We ran r²SCAN+rVV10 on AlH3(NMe3) adsorbed on hydroxylated α-Al2O3(0001), with 15.3 bridging OH per nm² (molecular adsorption, coverage 0.73 nm⁻²) and found that its Q_Bader(adsorbate), net is 0.10 e and its vacuum level shift upon adsorption is -0.32 eV. We ran RPBE//rev-vdW-DF2 on the reaction cyclo[CH2CH2CHCHCH2CHCHCH]* + O* → cyclo[CH2CHCHCH2CHCHCHCH]* + OH* on Cu(111) and found that its E_act vs. separately adsorbed reactants is 0.81 eV. We ran r²SCAN+rVV10 on a gain peak (mostly the symmetric Si-H stretch of SiH2 bonded to Ge and Si) in the infrared difference spectrum (after less before, reacting groups only, field normal to the surface, 20 cm-1 line width) of the step Si2H6(g) → Si2H5* + H* (at neighbouring atoms of two dimers in one row (bare Ge and bare Ge)) on clean Ge(001)-2×1 (2.6 nm² cell) (remark: not checked against measurements; this method's intensities are noisy on Si and Ge, and weak ones by twofold or more; the product may have lower forms) and found that its infrared intensity per cell of a single line as high as the gain peak is 16 km/mol. When tetragonal Be2Ta3 [P4/mbm, tetragonal] is calculated with TASK (remark: not checked against measurements), the total Fermi surface area, summed over both spins is 32.1 Å⁻², the ⟨v_F⟩ is 4.80 ×10⁵ m/s and the electronic density of states at the Fermi energy, N(E_F) is 0.649 states/(eV atom). We ran HSE06 on a defect pair of a N dopant on an O site and a missing O atom (N_O–V_O) in orthorhombic hafnium oxide (HfO2) [Pca2_1, orthorhombic] (charge 0, spin 1/2, on the O site with 3 Hf at a mean 2.10 Å and the O site with 4 Hf at a mean 2.18 Å, about C1 symmetry, nucleus: O with 3 Hf at 2.04 to 2.13 Å, 3.23 Å from the atom with the most spin) (remark: the electron may be partly the host's own) and found that its atomic p spin population ρ_p (PAW sphere) is 0.017 electrons. We ran PBEsol on tetragonal (P42/nmc) ZrO2 with Ba on 3.12% of the cation sites and compensating vacancies on 1.56% of the O sites (clamped to the polar phase's (111) plane at -3% biaxial strain, in its own lowest orientation, one quasi-random Zr31BaO63 cell) (remark: not checked against measurements; the tetragonal cell is distorted, and is tetragonal only on average) and found that its calculated energy band gap (counting any defect levels) is 3.9 eV. When the N_O defect in amorphous In2O3 (O site, first coordination shell in the undefected structure: 3 In at 2.02, 2.10, 2.16 Å) is calculated with DD-PBE0 (remark: a learned potential made the glass; not checked against measurements, and a related check on crystals missed; a single hole may be bound too weakly; one site in one model), the effective U of the defect is 0.61 eV. We ran HSE06 on r²SCAN geometries on the 90° Shockley partial on (0001) in hexagonal zinc oxide (ZnO) [P6_3mc, hexagonal] (Burgers vector 1/3⟨1-100⟩, line along ⟨11-20⟩, glide plane (0001), core structure: glide set, unreconstructed, dipole array with cores 15 Å apart) (remark: not checked against measurements; the cell has little or no gap, so it may not be converged; an electronic state is unsure) and found that its average line energy of the O- and Zn-terminated dislocation cores, sum of core, elastic strain and fault terms is 0.825 eV/Å.